Calculated properties

CaMgSSe [Amm2] by SevenNet-0+D3(BJ) (machine-learned potential) (remark: doubtful: the cell and its end members may not have kept one structure) => energy of mixing from CaMgS2 and CaMgSe2 in the Cmcm structure 16.09 meV/atom